Formula & Space group & Case & Functional & Remark & Result \\
\hline
wet-etch step in which aqueous F⁻ breaks the Si-H bond on silicon (modeled as the cluster Si(SiH$_3$)$_2$(OH)-H) & - & 3 additional explicit water molecules, 1 M etchant, associative mechanism & DLPNO-CCSD(T)/CBS//B3LYP-D4 plus ωB97M-V/SMD solvation & this method missed its lab check & Gibbs energy barrier at 25 °C (largest rise from the reactants or any minimum reached first) 94.1 kJ/mol; log10 of the Eyring rate per bond in s⁻¹ (25 °C, 1 mol/L of etchant) -3.7 \\
InGaZnO$_4$ (indium gallium zinc oxide) & P2/m, No. 10 & technetium at the gallium position, ordered-cation model, N↑ − N↓ equivalent to 1 μB at q = +3 and 2 μB at q = +2 & r²SCAN & one charge would lose its carrier to a band; from an extrapolated curve; such values missed their lab check & relaxation energy (charge +3, from the geometry of charge +2) 0.69 eV; Huang Rhys factor (charge +3, from the geometry of charge +2) 17 \\
gaseous Mg(OAc)⁺ & - & singlet, cation of: (acetato)magnesium & ωB97X-D3(BJ) & - & Hirshfeld charge on the Mg atom 1.18 e; Hirshfeld charge on the acetato ligand -0.18 e \\
the reaction H2* + Br* → HBr* + H* on Al-terminated Al3Ta(110) & - & - & harmonic transition-state theory on RPBE//rev-vdW-DF2 & - & log10 of the forward rate constant in s⁻¹ (200 °C, per site at unit coverages) -6.1; log10 of the forward rate constant in s⁻¹ (300 °C, per site at unit coverages) -3.3; log10 of the forward rate constant in s⁻¹ (400 °C, per site at unit coverages) -1.3; log10 of the backward rate constant in s⁻¹ (300 °C, per site at unit coverages) 12.2 \\
second intermediate in the aqueous cleavage of the Si-Si bond of SiH2(OH)-SiH2SiH3 (a cluster model of silicon) by OH⁻ & - & 3 further explicit waters, etchant at 1 mol/L, associative path; at this point: with the bond broken and a new group on the center & ωB97M-V/SMD//B3LYP-D4 & - & intrinsic atomic orbital charge on the central Si 1.36 e; intrinsic atomic orbital charge on the leaving Si -0.33 e \\
F-containing a-SiO$_2$ after O → 2 F exchange at 0.7 O/nm² (rearranged structure) & - & reaction O(surface) + 2 HF(g) → 2 F(surface) + H2O(g), cell area 1.45 nm² & RPBE//r²SCAN+rVV10 & not checked against measurements; one patch of a glass that a learned potential made & mean reaction energy (from zero up to this coverage) -1.25 eV \\
rutile germanium oxide & - & copper at the germanium position, ground-state configuration in each charge state & DD-r²SCAN & the supercell may bias an open shell's anisotropy; not checked against measurements & lowest principal value of the elastic dipole (positive if it expands the crystal) (charge -2, Fermi level at the valence band top) 6.3 eV; middle principal value of the elastic dipole (positive if it expands the crystal) (charge -2, Fermi level at the valence band top) 13.5 eV; highest principal value of the elastic dipole (positive if it expands the crystal) (charge -2, Fermi level at the valence band top) 18.4 eV \\
Heusler LuCu$_2$In & - & crystal structure from r2SCAN & LAK + Boltzmann transport with a constant relaxation time & the same calculation in r2SCAN missed its lab check on Hall coefficients for a constant mean free path; the mean Hall coefficient's sign depends on the scattering that is assumed & ordinary weak-field Hall coefficient at 295 K (negative if electron-like) -0.038 ×10⁻¹⁰ m³/C \\
LiNbO$_3$ (lithium metaniobate) & R3c, No. 161 & LiNbO$_3$ prototype, [10$\bar{1}$0] tensile loading, all other stresses zero & r²SCAN & - & shortest Li-O distance (among the unstrained crystal's neighbours, at the highest stress) 2.04 Å; longest Li-O distance (among the unstrained crystal's neighbours, at the highest stress) 2.42 Å; shortest Nb-O distance (among the unstrained crystal's neighbours, at the highest stress) 1.82 Å; longest Nb-O distance (among the unstrained crystal's neighbours, at the highest stress) 2.42 Å \\
pristine (0001) facet of α-phase Al$_2$O$_3$ & - & N atom (in C6H16NSi; bonded to 2 C and Si, and to Al of the surface) of reacted SiH3(NiPr2) (split into C6H16NSi (on Al and O) and H (on Al)), adsorption density 0.73 nm⁻² & PBEsol ΔSCF on r²SCAN+rVV10 geometries & not checked against measurements; other products may be lower & core-level N 1s binding-energy shift (relative to N bonded to 2 C and Si in gaseous SiH3(NiPr2)) 0.88 eV \\
SiH$_4$* → SiH$_3$* + H* on O-precovered, Si-terminated tetragonal MoSi$_2$(112) (7.3 O/nm²) & - & A = 1.24 nm² & RPBE//rev-vdW-DF2 & the layer has a lower arrangement that the search missed; the surface itself rearranges; counts from the reactant's rearranged layer; may include a further rebuilding of the surface & energy of the transition state relative to the gas-phase reactant 0.84 eV \\
bare Mo(110) versus amorphous Si$_3$N$_4$ with 4.3 NH$_2$ and 4.3 NH per nm² & - & initial uptake of bis(ethylbenzene)molybdenum after the inhibitor acetic acid (100 Pa; a layer with a one-molecule gap in each cell wherever it stays), partial pressure of the precursor: 10 Pa & transition-state theory on rev-vdW-DF2//r²SCAN+rVV10 (no better than guessing on published processes) & this method missed its lab check on sticking probabilities; first steps on ideal surfaces, not a film's selectivity; one patch of a glass that a learned potential made; the slab has a lower form; this approach missed its lab check on selectivity; uptake on Si3N4 is rough & log10 of the uptake rate on Mo(110) over that on Si3N4 (150 °C) 20.5 \\
polar orthorhombic (Pca21) Hf$_{0.5}$Zr$_{0.5}$O$_2$ with Ce on 6.25% of the cation sites & - & single-domain (001) epitaxial film at +2% in-plane biaxial strain, single Hf$_{15}$Zr$_{15}$Ce$_2$O$_{64}$ SQS, 1 ∥ long axis, 3 ∥ polarization defined relative to the fluorite phase & r²SCAN & not checked against measurements & elastic constant C44 82 GPa; elastic constant C55 57 GPa; elastic constant C66 94 GPa \\
gas-phase reaction Li(OiPr) → Li + OiPr & - & - & PBE0-D3(BJ) & - & Li-O distance to the leaving ligand in the reactant 1.584 Å; total Wiberg-Mayer bond order to the leaving ligand 0.26; relaxed force constant of the bond that breaks 258 N/m; Bader charge on the leaving ligand in the reactant -0.91 e; electronic dissociation energy to unrelaxed fragments 365 kJ/mol \\
reaction Ir(CH2CHCH2)(CO)3(g) + Al(C2H5)3(g) → IrAl(s) + 5/6 CH3CHCH2(g) + 13/4 C2H4(g) + 3 CO(g) + H2(g) & - & - & ωB97M(2) with measured sublimation enthalpies and rev-vdW-DF2's formation energy of the solid & the same calculation in ωB97M-V missed its lab check & reaction enthalpy at 298 K 2.17 eV \\
CH$_3$NC(CH$_3$)NC + O → CH$_2$NC(CH$_3$)NC + OH reaction with all species adsorbed on Ru(10$\bar{1}$5) & - & - & r²SCAN+rVV10//rev-vdW-DF2 & the same calculation in rev-vdW-DF2 missed its lab check & activation barrier from the separately adsorbed reactants 1.52 eV \\
reactant complex of the gas-phase reaction MoH2Cp2 + Si(OH)(NH2)3 → MoH2(OSi(NH2)3)Cp + CpH & - & singlet; second reactant: a molecular model of a silanol on nitride; surface modeled: silicon nitride & ωB97X-D3(BJ) & - & H-C distance (bond that the reaction forms) 2.70 Å; H-C Mayer bond order (bond that the reaction forms) 0.00 \\
bare hexagonal La2O3(0001) & - & reaction La(OCH3)3* + 3 H* (on O) → La vacancy holding 3 H + La(OCH3)3(g) at a top La atom (originally bonded to 6 O), 1.20 nm² cell & HSE06-D3(BJ)//r²SCAN+rVV10 & not checked against measurements & desorption energy of the etch product 5.03 eV \\
amorphous oxide with a metal composition of In:Ga:Zn = 1:1:2 & - & O atom (bonded to 1 Ga and 2 Zn at 1.81 to 2.00 Å), defect-free, melt-quenched sample 3 & r²SCAN & such values missed their lab check; a learned potential made the glass & quadrupole coupling C_Q of ¹⁷O 4.16 MHz; field-gradient asymmetry η 0.86 \\
Hf (hafnium metal) & P6$_3$/mmc, No. 194 & cobalt diffusing by the vacancy mechanism, occupying the Hf lattice site, associated with a missing Hf atom & RPBE on r²SCAN geometries & not checked against measurements; a lower path may be missing; may be too low, as another hop didn't converge & migration barrier (within the (001) plane) 0.75 eV; top of the highest hop in which the guest moves (above the lowest guest-vacancy pair) 0.75 eV \\
gas-phase reaction BH2I → BI + H2 & - & - & CCSD(T)//PBE0-D3(BJ) & the same calculation in ωB97M-V missed its lab check on main-group barriers & activation enthalpy at 298 K (one step) 355.3 kJ/mol \\
clean (100) surface of TiN & - & MoO2Cl2 adsorbed on a full inhibitor layer of benzenethiol (bound by PhSH → C6H5S* + ½ H2; 2.8 per nm²), less one molecule per cell,, supercell area of 1.78 nm² & r²SCAN+rVV10 & not checked against measurements; its electronic state is in doubt & molecular adsorption energy (negative if bound) -4.02 eV \\
gas-phase dissociation Ir(C4H6) → Ir + 1,3-C4H6 & - & ligand: butadiene & PBE0-D3(BJ)//ωB97X-D3(BJ) & not checked against measurements; includes a large, rough spin-orbit shift & bond dissociation energy at 0 K 2.26 eV \\
diamond-cubic germanium & - & substitutional chromium, q = -1, 3 unpaired spins & r²SCAN & - & on-site force constant of Cr (softest direction) 9.5 eV/Å²; on-site force constant of Cr (intermediate direction) 9.5 eV/Å²; on-site force constant of Cr (stiffest direction) 12.2 eV/Å² \\
SiI(CH3)3 adsorbed on Cu(111) & - & - & rev-vdW-DF2 & this method missed its lab check on binding energies & harmonic free energy of adsorption at 10 Pa (200 °C) 0.55 eV; harmonic free energy of adsorption at 10 Pa (300 °C) 0.79 eV; harmonic free energy of adsorption at 10 Pa (400 °C) 1.03 eV \\
gas-phase reaction Mo(NtBu)2(NMe2)2 + H2 → Mo(NtBu)2H(NMe2) + HNMe2 & - & - & transition-state theory on PBE0-D3(BJ) & not checked against measurements & log10 of the rate per molecule in s⁻¹ under 100 Pa of the co-reactant (200 °C) -8.8; log10 of the rate per molecule in s⁻¹ under 100 Pa of the co-reactant (300 °C) -6.7; log10 of the rate per molecule in s⁻¹ under 100 Pa of the co-reactant (400 °C) -5.1 \\
the gas-phase dissociation ZrCl4(py)⁺ → ZrCl3(py)⁺ + Cl & - & py: pyridine & ωB97M-V//ωB97X-D3(BJ) & not checked against measurements & dissociation energy at 0 K 0.84 eV \\
Mo$_3$Al & Pm$\bar{3}$n, No. 223 & molybdenum-on-aluminum-site plus aluminum monovacancy pair & RPBE & the same calculation in r2SCAN missed its lab check on diffusion in compounds & migration barrier 3.47 eV; activation energy of diffusion, formation plus migration (stoichiometric crystal at 300 °C) 7.61 eV \\
corundum-type gallia & - & manganese at the gallium position & r²SCAN & - & local moment on the Mn atom (charge +2, in its PAW sphere) 2.50 μB; local moment on the Mn atom (charge +1, in its PAW sphere) 2.84 μB; local moment on the Mn atom (charge 0, in its PAW sphere) 3.70 μB; local moment on the Mn atom (charge -1, in its PAW sphere) 4.49 μB \\
bare NiAl (110) substrate & - & Ru atom (in a molecule with no bond to the surface; bonded to 10 C) of intact adsorbed Ru(EtCp)2, adsorption density 1.08 nm⁻² & RPBE ΔSCF on r²SCAN+rVV10 geometries & its lab check passed, but had no case like this; its calibration, in a metal, may not carry over; the hole is probably overscreened in this small cell; a charge-transfer final state, so the main line may lie higher; less sure for a transition metal in a compound & core-level Ru 3d5/2 binding energy (from the Fermi level, calibrated to one measured line) 280.16 eV \\
zinc-blende gallium monophosphide & F$\bar{4}$3m, No. 216 & phosphorus vacancy, ground-state configuration in each charge state & HSE & not checked against measurements & change in formation energy at a hydrostatic volume change of -1.5% (charge -1, Fermi level at the valence band top) -179 meV; change in formation energy at a hydrostatic volume change of +1.5% (charge -1, Fermi level at the valence band top) 158 meV; change in formation energy at -2% biaxial strain in the (001) plane in the most favourable orientation (charge -1, Fermi level at the valence band top) -797 meV; change in formation energy at +2% biaxial strain in the (001) plane in the most favourable orientation (charge -1, Fermi level at the valence band top) -98 meV; change in formation energy at -1% strain under uniaxial stress along [110] in the most favourable orientation (charge -1, Fermi level at the valence band top) -226 meV; change in formation energy at +1% strain under uniaxial stress along [110] in the most favourable orientation (charge -1, Fermi level at the valence band top) -24 meV \\
diamond cubic elemental silicon & - & niobium interstitial, net charge +2, spin state S = 3/2, defect symmetry ~Td & PBEsol on HSE06 geometries & sensitive to the k-mesh & net spin on all the Nb atoms 0.54 electrons; net spin on all the Si atoms 2.46 electrons \\